First-principles data

- RbV2S2O [#123]: PBEsol mean atomic volume 18 A^3/atom
- Li5HCl4 [#139]: AM05 mean atomic volume 16 A^3/atom
- Sn7S6Se [#148]: PBEsol mean atomic volume 24 A^3/atom
- Ge3SSeTe [#8]: r2SCAN (remark: doubtful: it relaxed to a cell whose proportions differ from the given one's by over 8%) mean atomic volume 25 A^3/atom